Computed values

Within rev-vdW-DF2, the band of the antisymmetric deformation of CH3 bonded to Mo and Si (the higher in wavenumber of 2 such; 2 modes per cell) at the reacting site before the step Cl* + SiMe3* → SiMe3Cl (earlier: SiMe3Cl dissociates at its bond to Cl) on bare Mo(110) surface (cell area 1.1 nm²) (remark: not checked against measurements) is found to have an absolute IR intensity A per cell (E-field perpendicular to the surface) of 0.5 km/mol. A surface F atom (bonded to Hf; 0.4 Å below the adsorbate-free surface's top heavy atom; one of 2 alike) beside intact adsorbed acetone on fluorinated monoclinic HfO2(-111) with a surface F density of 18.3 × 10¹⁴ cm⁻² (at a coverage of 0.76/nm²) was studied in r²SCAN ΔSCF on r²SCAN+rVV10 geometries (remark: its lab check passed, but had no case like this; the surface is metastable, as it has a lower form; a bond of the surface opens), where its F 1s core-level binding energy (CLBE, from the surface's pre-adsorption vacuum level, aligned to one measured peak) equals 691.18 eV. gaseous Ni(CH3C(O)O)Cp was studied in r²SCAN-D4//ωB97X-D3(BJ) (remark: the singlet is spin-contaminated, so the true gap may be twice this), where its singlet–triplet gap (ES − ET) equals 12.8 kJ mol⁻¹. the gas-phase ligand exchange IrH2F4 + SiH4 → IrH3F3 + SiH3F was studied in ωB97X-D3(BJ) (remark: a species has a lower, rearranged form; a species is a high-lying quartet, not what would really form), where its entropy change of the reaction at 298 K and 1 bar equals 22.5 J/(mol K) and its change in zero-point energy on reaction equals 3.7 kJ mol⁻¹.